Simulation summary

orthorhombic AuZn (Pnma, #62)
functional: PBEsol
remark: without LO-TO splitting
ω_max(Γ): 206 cm-1

rhombohedral Sn3Si4C3 (R3m, #160), +1% biaxial strain in the (0001) plane
functional: HISS
cell volume per atom: 18 A^3/atom

tetragonal KP3 (I4/mcm, #140), on the lattice of RbP3
functional: HSE06
calculated E_g^dir: 2.005 eV

tetragonal MnFe2Co3 (P4/mmm, #123), +2.4% biaxial strain in the (110) plane
functional: r²SCAN
lowest Γ-point phonon frequency excluding acoustic modes (imaginary reported as negative): 140.5 cm-1

rhombohedral SrHfO3 (R-3, #148), on the lattice of CaHfO3
functional: HSE06
calculated energy band gap: 6.4 eV
measured: unstrained SrHfO3 (cubic perovskite, Pm-3m): band gap = 6.1 eV

tetragonal CdZn3Te4 (P-4m2, #115), -0.8% biaxial strain in the (001) plane
functional: LDA
strain energy per atom: 0.672 meV atom⁻¹
mean biaxial stress (tension positive): -0.465 GPa

rhombohedral TaV2N3 (R32, #155)
functional: r²SCAN
mean density of states in a window of roughly ±0.2 eV centred on E_F: 0.075 states/eV per atom

trigonal CoNiCu (P3m1, #156)
functional: WC
calculated energy band gap: 0.0 eV